compound, symmetry, system, functional, remark, CBM effective mass [m_e]
Al2PAs, "Pmn2_1, No. 31", uniaxial strain ∥ [010]: +2.4%, vdW-DF-cx, -, 0.32
chalcopyrite copper gallium ditelluride, "I-42d, No. 122", uniaxial strain ∥ [110]: +1%, r2SCAN meta-GGA, -, 0.07
SnSiO4, "Cmmm, No. 65", -, mBJ, -, 0.33
Ca2HfO4, I4/mmm, -, rSCAN, -, 0.52
CsGeBiI6, P312, -, DFT (PBEsol), -, 0.54
Na2ThP2, "P-3m1, No. 164", -, HSE06 hybrid DFT, -, 0.58
Sb2Se2Te, "R3m, No. 160", strained +1.2% in shear between [11-20] and [0001], rev-vdW-DF2, -, 0.13
alpha-cadmium diphosphide, -, +2% (100) biaxial strain, HSE06 hybrid DFT, -, 0.52
InGa2Al3As6, "P3m1, No. 156", uniaxial strain ∥ [11-20]: +0.8%, HSE06 hybrid DFT, -, 0.17
Mo3S3SeTe2, "Cm, No. 8", -, r²SCAN+D3(BJ), -, 0.76
Mg2Cu3SbO6, "R-3c, No. 167", -, r2SCAN meta-GGA, -, 0.65
YScAl2N4, "I-4m2, No. 119", -, v2-sregTM, doubtful, 0.37
double perovskite Ba2YSbO6, -, strained +4.5% in shear between [110] and [001], r2SCAN meta-GGA, -, 0.43
wurtzite copper(I) hydride, -, +1.2% (0001) biaxial strain, DFT (PBEsol), -, 0.16
SnGeS2Se2, "Cm, No. 8", -1% (100) biaxial strain, AK13, doubtful, 0.56
Ba2LaNbO6, "C2/m, No. 12", strained +3% in shear between [010] and [100], DFT (PBEsol), -, 0.78
CsNaTlBi, R3m, -, MGGAC, -, 0.32
Zr2N2BrI, "Pmm2, No. 25", -, rev-vdW-DF2, -, 0.44
Be2Zn3S5, "R3m, No. 160", constrained to the Be2Zn3Se5 lattice, r²SCAN+D4, -, 0.24
C18H12N4, P-1, -, PBEsol+D3, -, 1.37
C26H12Se8, "P-1, No. 2", -, rVV10, -, 3.61
Cd4SnSiO8, P2/m, -, mBJ, -, 0.29
MgCd3S3Se, "Fmmm, No. 69", -, SCAN+rVV10, -, 0.21
ZrTiGe2O8, "I-4, No. 82", -, DFT (PBEsol), doubtful, 6.33